Calculated properties

Q: What does r²SCAN give for Hf2(PO4)2(SO4) (Cc)?
A: The electrons per atom (filled shells, O 2p) is 5.0 and the band centre from the valence band top (filled shells, O 2p) is -2.93 eV.

Task: estimate the r2SCAN+rVV10 result for C6H6CdN8O4 (C2/c, #15).
Answer: electrons per atom (filled shells, N 2p) 3.2, band centre from the valence band top (filled shells, N 2p) -4.57 eV, electrons per atom (filled shells, H 1s) 0.7 and band centre from the valence band top (filled shells, H 1s) -5.86 eV

Task: estimate the r²SCAN result for Sn2Nb3Ta3 (Pmm2, #25).
Answer: electrons per atom (filled shells, Sn 5p) 2.9 and band centre from the Fermi level (filled shells, Sn 5p) -3.37 eV

Task: estimate the r²SCAN result for YPd7Si2 (I4/mmm).
Answer: electrons per atom (filled shells, Y 4d) 2.0, band centre from the Fermi level (filled shells, Y 4d) -3.01 eV, electrons per atom (filled shells, Pd 4d) 9.3, band centre from the Fermi level (filled shells, Pd 4d) -3.45 eV, electrons per atom (filled shells, Si 3p) 2.7 and band centre from the Fermi level (filled shells, Si 3p) -4.49 eV

Task: estimate the r2SCAN+rVV10 result for Ba8Sb5S (I-4).
Answer: electrons per atom (filled shells, S 3p) 5.4 and band centre from the Fermi level (filled shells, S 3p) -2.36 eV

Task: estimate the r2SCAN+rVV10 result for USbSe (P4/nmm).
Answer: electrons per atom (filled shells, U 6d) 2.3, electrons per atom (filled shells, U 5f) 3.1, band centre from the Fermi level (filled shells, U 5f) -0.49 eV, electrons per atom (filled shells, Sb 5s) 1.6, band centre from the Fermi level (filled shells, Sb 5s) -9.52 eV and electrons per atom (filled shells, Sb 5p) 3.2

Task: estimate the r²SCAN result for RhSbO4 (Imma, #74).
Answer: electrons per atom (filled shells, Rh 4d) 7.3, band centre from the valence band top (filled shells, Rh 4d) -2.05 eV, electrons per atom (filled shells, Sb 5s) 0.9, band centre from the valence band top (filled shells, Sb 5s) -8.71 eV, electrons per atom (filled shells, Sb 5p) 1.1 and band centre from the valence band top (filled shells, Sb 5p) -5.99 eV

Q: What does r²SCAN give for LaNi2Zn5 (Immm)?
A: The electrons per atom (filled shells, Zn 3d) is 10 and the band centre from the Fermi level (filled shells, Zn 3d) is -7.31 eV.

Task: estimate the r²SCAN result for ZnPd12Y4 (Im-3m, #229).
Answer: electrons per atom (filled shells, Y 4d) 1.9, band centre from the Fermi level (filled shells, Y 4d) -2.89 eV, electrons per atom (filled shells, Pd 4d) 9.4, band centre from the Fermi level (filled shells, Pd 4d) -2.92 eV, electrons per atom (filled shells, Zn 3d) 10 and band centre from the Fermi level (filled shells, Zn 3d) -7.19 eV

Task: estimate the r²SCAN result for Ni2La2Ge2C (C2/m, #12).
Answer: electrons per atom (filled shells, La 5d) 2.1, electrons per atom (filled shells, La 4f) 0.2, band centre from the Fermi level (filled shells, La 4f) -1.96 eV, electrons per atom (filled shells, Ni 3d) 8.7, band centre from the Fermi level (filled shells, Ni 3d) -2.64 eV and electrons per atom (filled shells, Ge 4s) 1.4

Task: estimate the r²SCAN result for Sn2Rh9Ta (P4/mmm, #123).
Answer: electrons per atom (filled shells, Ta 5d) 3.7, band centre from the Fermi level (filled shells, Ta 5d) -3.16 eV, electrons per atom (filled shells, Rh 4d) 8.3, band centre from the Fermi level (filled shells, Rh 4d) -2.61 eV, electrons per atom (filled shells, Sn 5s) 1.3 and band centre from the Fermi level (filled shells, Sn 5s) -8.08 eV

Task: estimate the r²SCAN result for NiLaBN (P4/nmm, #129).
Answer: electrons per atom (filled shells, La 5d) 1.8, band centre from the Fermi level (filled shells, La 5d) -3.42 eV, electrons per atom (filled shells, La 4f) 0.2, band centre from the Fermi level (filled shells, La 4f) -2.90 eV, electrons per atom (filled shells, Ni 3d) 8.8 and band centre from the Fermi level (filled shells, Ni 3d) -2.50 eV

Q: What does r2SCAN+U give for Cr3SbP6O24 (P1, #1)?
A: The electrons per atom (filled shells, Cr 3d) is 3.9, the band centre from the valence band top (filled shells, Cr 3d) is -3.51 eV, the electrons per atom (filled shells, Sb 5s) is 0.7, the band centre from the valence band top (filled shells, Sb 5s) is -10.68 eV, the electrons per atom (filled shells, Sb 5p) is 1.1 and the band centre from the valence band top (filled shells, Sb 5p) is -7.32 eV.

Q: What does r²SCAN give for CaIrIn3Ga (Pmma)?
A: The electrons per atom (filled shells, Ga 4s) is 1.2, the band centre from the Fermi level (filled shells, Ga 4s) is -6.16 eV, the electrons per atom (filled shells, Ga 4p) is 2.2 and the band centre from the Fermi level (filled shells, Ga 4p) is -3.23 eV.

Task: estimate the r²SCAN result for CaC2-type LuC2 (I4/mmm).
Answer: electrons per atom (filled shells, Lu 5d) 1.9, band centre from the Fermi level (filled shells, Lu 5d) -4.98 eV, electrons per atom (filled shells, Lu 4f) 14, band centre from the Fermi level (filled shells, Lu 4f) -5.22 eV, electrons per atom (filled shells, C 2p) 3.1 and band centre from the Fermi level (filled shells, C 2p) -5.46 eV

Q: What does r²SCAN give for RhPt2Cu5 (I4/mmm)?
A: The electrons per atom (filled shells, Rh 4d) is 8.5, the band centre from the Fermi level (filled shells, Rh 4d) is -2.31 eV, the electrons per atom (filled shells, Pt 5d) is 9.2, the band centre from the Fermi level (filled shells, Pt 5d) is -3.21 eV, the electrons per atom (filled shells, Cu 3d) is 9.7 and the band centre from the Fermi level (filled shells, Cu 3d) is -2.58 eV.

Task: estimate the r2SCAN+rVV10 result for RaSn2Cl6 (C2/m).
Answer: electrons per atom (filled shells, Sn 5s) 1.9, band centre from the valence band top (filled shells, Sn 5s) -4.29 eV, electrons per atom (filled shells, Sn 5p) 1.4, electrons per atom (filled shells, Cl 3p) 5.5 and band centre from the valence band top (filled shells, Cl 3p) -2.21 eV

Q: What does r²SCAN give for GaCuMgCa (C2/m, #12)?
A: The electrons per atom (filled shells, Cu 3d) is 9.8, the band centre from the Fermi level (filled shells, Cu 3d) is -3.05 eV, the electrons per atom (filled shells, Ga 4s) is 1.5, the band centre from the Fermi level (filled shells, Ga 4s) is -6.30 eV, the electrons per atom (filled shells, Ga 4p) is 3.3 and the band centre from the Fermi level (filled shells, Ga 4p) is -2.03 eV.

Task: estimate the r²SCAN result for Sc3Ru3Ge2P (P-62m).
Answer: electrons per atom (filled shells, Sc 3d) 1.9, band centre from the Fermi level (filled shells, Sc 3d) -2.44 eV, electrons per atom (filled shells, Ru 4d) 7.3, band centre from the Fermi level (filled shells, Ru 4d) -2.61 eV, electrons per atom (filled shells, Ge 4s) 1.4 and band centre from the Fermi level (filled shells, Ge 4s) -9.26 eV

Q: What does r²SCAN give for Pt2BaB (Ima2, #46)?
A: The electrons per atom (filled shells, Ba 5p) is 6.0, the band centre from the Fermi level (filled shells, Ba 5p) is -13.84 eV, the electrons per atom (filled shells, Pt 5d) is 9.0, the band centre from the Fermi level (filled shells, Pt 5d) is -3.50 eV, the electrons per atom (filled shells, B 2p) is 2.6 and the band centre from the Fermi level (filled shells, B 2p) is -4.06 eV.

Q: What does r²SCAN give for Pb3CrLa5 (P-62m, #189)?
A: The electrons per atom (filled shells, La 5d) is 2.1, the band centre from the Fermi level (filled shells, La 5d) is -1.49 eV, the electrons per atom (filled shells, La 4f) is 0.1, the band centre from the Fermi level (filled shells, La 4f) is -1.12 eV, the electrons per atom (filled shells, Cr 3d) is 4.8 and the band centre from the Fermi level (filled shells, Cr 3d) is -1.95 eV.

Q: What does r2SCAN+U give for Sn3Mn2O8 (C2/m, #12)?
A: The electrons per atom (filled shells, O 2p) is 5.1 and the band centre from the valence band top (filled shells, O 2p) is -3.69 eV.

Q: What does r²SCAN give for Mg3In3Sn2 (Pmmm)?
A: The electrons per atom (filled shells, In 5s) is 1.5, the band centre from the Fermi level (filled shells, In 5s) is -4.95 eV, the electrons per atom (filled shells, In 5p) is 2.3, the band centre from the Fermi level (filled shells, In 5p) is -3.51 eV, the electrons per atom (filled shells, Sn 5s) is 1.6 and the band centre from the Fermi level (filled shells, Sn 5s) is -6.99 eV.

Task: estimate the r2SCAN+rVV10 result for Ga3AsTeSe2 (Cm, #8).
Answer: electrons per atom (filled shells, Ga 4s) 1.1, band centre from the valence band top (filled shells, Ga 4s) -7.41 eV, electrons per atom (filled shells, Ga 4p) 1.8, electrons per atom (filled shells, As 4s) 1.4, band centre from the valence band top (filled shells, As 4s) -11.33 eV and electrons per atom (filled shells, As 4p) 3.6

Task: estimate the r²SCAN result for Sn2Sc2La2O (I4/mmm, #139).
Answer: electrons per atom (filled shells, La 5d) 2.1, band centre from the Fermi level (filled shells, La 5d) -1.95 eV, electrons per atom (filled shells, La 4f) 0.1, band centre from the Fermi level (filled shells, La 4f) -1.45 eV, electrons per atom (filled shells, Sc 3d) 1.7 and band centre from the Fermi level (filled shells, Sc 3d) -2.61 eV

Task: estimate the r²SCAN result for TiRhPdSe4 (Cm, #8).
Answer: electrons per atom (filled shells, Pd 4d) 9.1, band centre from the Fermi level (filled shells, Pd 4d) -2.83 eV, electrons per atom (filled shells, Rh 4d) 8.0, band centre from the Fermi level (filled shells, Rh 4d) -3.04 eV, electrons per atom (filled shells, Ti 3d) 2.8 and band centre from the Fermi level (filled shells, Ti 3d) -2.74 eV

Task: estimate the r²SCAN result for GaTi4AsN2 (P-6m2, #187).
Answer: electrons per atom (filled shells, Ti 3d) 2.7, band centre from the Fermi level (filled shells, Ti 3d) -2.78 eV, electrons per atom (filled shells, Ga 4s) 1.2, band centre from the Fermi level (filled shells, Ga 4s) -6.33 eV, electrons per atom (filled shells, Ga 4p) 2.3 and band centre from the Fermi level (filled shells, Ga 4p) -2.83 eV

Task: estimate the r2SCAN+rVV10 result for BiEu2Ba2AsO (I4mm, #107).
Answer: electrons per atom (filled shells, Bi 6s) 1.7, band centre from the Fermi level (filled shells, Bi 6s) -10.66 eV, electrons per atom (filled shells, Bi 6p) 4.4, band centre from the Fermi level (filled shells, Bi 6p) -2.15 eV, electrons per atom (filled shells, As 4s) 1.6 and band centre from the Fermi level (filled shells, As 4s) -10.30 eV

Q: What does r²SCAN give for YBaB12 (Fm-3m, #225)?
A: The electrons per atom (filled shells, Ba 5p) is 5.9, the band centre from the Fermi level (filled shells, Ba 5p) is -12.99 eV, the electrons per atom (filled shells, Y 4d) is 1.6, the band centre from the Fermi level (filled shells, Y 4d) is -4.12 eV, the electrons per atom (filled shells, B 2p) is 2.5 and the band centre from the Fermi level (filled shells, B 2p) is -5.49 eV.

Task: estimate the r2SCAN+rVV10 result for Ba3P3I2 (Pnma, #62).
Answer: electrons per atom (filled shells, Ba 5p) 6.0, band centre from the Fermi level (filled shells, Ba 5p) -13.56 eV, electrons per atom (filled shells, P 3p) 4.2, electrons per atom (filled shells, I 5p) 5.7 and band centre from the Fermi level (filled shells, I 5p) -3.30 eV

Q: What does r2SCAN+rVV10 give for ScY3K4Te8 (R-3m, #166)?
A: The electrons per atom (filled shells, K 3p) is 6.0, the band centre from the valence band top (filled shells, K 3p) is -13.88 eV, the electrons per atom (filled shells, Y 4d) is 1.8, the electrons per atom (filled shells, Sc 3d) is 1.6, the band centre from the valence band top (filled shells, Sc 3d) is -1.89 eV and the electrons per atom (filled shells, Te 5s) is 1.7.

Q: What does r²SCAN give for Na2S2O3 (P21/c, #14)?
A: The electrons per atom (filled shells, S 3p) is 3.0, the band centre from the valence band top (filled shells, S 3p) is -2.15 eV, the electrons per atom (filled shells, O 2p) is 4.9 and the band centre from the valence band top (filled shells, O 2p) is -3.50 eV.